Calculated properties

crystal, space group, theory, result
Cu2ZrSe3, #12, r2SCAN meta-GGA, energy above the convex hull 0.0 meV atom⁻¹; cohesive energy of the solid 4.40 eV per atom; volumetric mass density 5.93 g/cc
Mg2Pt9In, #123, r2SCAN meta-GGA, mean atoms-in-molecules (AIM) charge on Mg 1.66 e; mean atoms-in-molecules (AIM) charge on Pt -0.50 e; mean atoms-in-molecules (AIM) charge on In 1.14 e
ScNi4Ga, F-43m, r2SCAN meta-GGA, absorption cross section per unit volume of a small sphere in water from 400 to 700 nm 17 μm²/μm³; absorption cross section per unit volume of a small sphere in water from 700 to 1350 nm 3.8 μm²/μm³
Ca3Pd7P4, #12, r2SCAN meta-GGA, D(EF) 0.45 per eV per atom